Simulation summary

Crystal  Space group  Case  Functional  Remark  Result
the transition state of the gas-phase reaction CH3CH2OH + SiH(OSiH3)3 → H2 + Si(OSiH3)3(OCH2CH3)  -  singlet path; second reactant: a molecular model of a hydride; surface modeled: silica  ωB97X-D3(BJ)  -  imaginary frequency magnitude 1069 cm^-1; H···Si separation in the additional bonding contact between the reactants 1.98 Å; order of the additional hydrogen-silicon bond between the two reacting species from Mayer analysis 0.15; Hirshfeld group charge Q of the atoms originating from the first reactant 0.22 e
gaseous Ge(OH)(hfac)  -  name: (hexafluoroacetylacetonato)(hydroxo)germanium  B2GP-PLYP-D3(BJ)//ωB97X-D3(BJ)  not checked against measurements  first vertical ionization energy 9.97 eV; adiabatic ionization energy (AIE) 9.08 eV; E(neutral) − E(anion) with both at the neutral equilibrium geometry 1.38 eV; adiabatic electron affinity Eea 2.10 eV; negative-ion vertical detachment energy 2.68 eV
Ru self-diffusion along the Σ7 (21-30)[0001] symmetric tilt grain boundary in hcp Ru  -  -  DFT (PBEsol)  the same calculation in r2SCAN missed its lab check  vacancy formation energy of Ru 1.31 eV; energy required to form a Ru self-interstitial 1.46 eV
gaseous BMe2(NHMe)⁺  -  doublet, cation of: dimethyl(methylamino)borane  ωB97X-D3(BJ)  -  ZPE correction 3.541 eV
zinc-blende GaAs  F-43m  B on As's site, in its lowest form at each charge  r2SCAN meta-GGA  -  Ω_rel at q = 0 -18.5 Å³; formation energy sensitivity to equibiaxial tensile strain in the (001) plane for the defect with charge 0, ∂E_form/∂ε 96 meV/%; minimum ∂E_form/∂ε over orientations, uniaxial tension along [110] with lateral relaxation, charge state 0 6 meV/%; strain derivative of the defect formation energy for uniaxial stress along [110] (tensile strain positive), charge state 0, maximum over defect orientations 88 meV/%
gas-phase proton-transfer reaction Al(CH3)3 + N2H4 → Al(NH2NH)(CH3)2 + CH4  -  -  ωB97X-D3(BJ)  -  R_Al–C (reacting bond in reactant 1) 1.96 Å; Mayer bond order (MBO) of the reactive Al–C bond in the first reactant 1.05; q(Al) (Hirshfeld, reactant 1) 0.59 e; reacting H-N bond distance in reactant 2 1.02 Å; H-N Mayer BO (reacting bond, reactant 2) 0.99
TaBr adspecies on the Al termination of Al3Ta(110)  -  -  RPBE//rev-vdW-DF2  the same calculation in rev-vdW-DF2 missed its lab check  formation energy referenced to solid Ta and gas-phase HBr and H2 -0.25 eV
an isolated pair of neutral Tc and Pt atoms  -  lowest electronic state found, classical scattering by the repulsive part of the potential, by centre-of-mass energy  scalar-relativistic LDA  not checked against measurements  elastic momentum-transfer cross section Qm at 100 eV 4.88 Å²; elastic momentum-transfer cross section Qm at 300 eV 3.34 Å²; elastic momentum-transfer cross section Qm at 1000 eV 2.00 Å²; elastic momentum-transfer cross section Qm at 3000 eV 1.13 Å²
bare, unpassivated (100) TiN  -  C atom (in C8H10O2Ru; bonded to 3 H and C; 5.6 Å above the adsorbate-free surface's top heavy atom) of the adsorbed product of the step Ru(dmbd)(CO)3 → Ru(dmbd)(CO)2* + CO* (dmbd = 2,3-dimethylbutadiene), surface coverage 0.86 nm⁻²  RPBE ΔSCF on r2SCAN+rVV10 geometries  not checked against measurements; the product may have lower forms; the hole is probably overscreened in this small cell; a charge-transfer final state, so the main line may lie higher  core-level C 1s binding-energy shift (relative to C bonded to 3 H and C in gaseous Ru(dmbd)(CO)3, after adding the adsorbate-free surface's work function) -2.63 eV
clean (110) surface of tungsten  -  reaction HfCp(NMe2)3 → C11H22HfN3* + H* (by C-H scission; HfCp(NMe2)3 = (cyclopentadienyl)tris(dimethylamido)hafnium) at a full inhibitor layer of benzotriazole (bound by benzotriazole → C6H5N3*; 2.0 per nm²), 1.48 nm² surface unit cell  r2SCAN+rVV10  not checked against measurements; a product has no bond to the surface, and might desorb  ΔE, separated reactants → adsorbed products -0.49 eV
diamond (C)  -  Hf_i diffusion, path: the lowest for long-range travel, charge 0  DFT (PBEsol)  -  activation energy for migration 3.35 eV
the reaction C2H5* → CH3CH* + H* on Rh(111)  -  -  RPBE//rev-vdW-DF2  -  reaction barrier measured from the adsorbed reactant 0.45 eV
amorphous indium gallium zinc oxide with an atomic ratio of In:Ga:Zn = 4:1:1  -  O atom (bonded to 2 In and 1 Ga; 3.05 Å from the defect) at an O vacancy (charge +2; the missing O was bonded to 2 In and 1 Ga; nearest metals In at 2.1 Å, In at 2.2 Å, Ga at 2.2 Å, In at 3.2 Å and In at 3.9 Å)  LAK on r2SCAN geometries  such values missed their lab check; a learned potential made the glass  nuclear quadrupole coupling constant C_Q of ¹⁷O -4.53 MHz
amorphous indium gallium zinc oxide with an atomic ratio of In:Ga:Zn = 5:1:6  -  O atom (bonded to 1 In and 3 Zn at 1.93 to 2.08 Å), pristine, quenched model 2  r2SCAN with semicore states  such values missed their lab check; a learned potential made the glass  nuclear quadrupole coupling constant C_Q of ¹⁷O 2.58 MHz
polar Pca2₁ HfO2 containing Gd on 6.25% of cation sites together with compensating O-site vacancies on 1.56% of O sites  -  zero stress, single Hf30Gd2O63 SQS, homogeneous polarization switching via Pbcm, O ions crossing the cation planes  r2SCAN+rVV10  4f levels left out  V/N_cation at the transition state 32.86 Å³; calculated band gap Eg (at the transition state) 3.80 eV
amorphous indium gallium zinc oxide with an atomic ratio of In:Ga:Zn = 10:1:1  -  O atom (bonded to 3 In at 2.05 to 2.21 Å), pristine, quenched model 3  HSE06 on r2SCAN geometries  such values missed their lab check; a learned potential made the glass  nuclear quadrupole coupling constant C_Q of ¹⁷O 6.03 MHz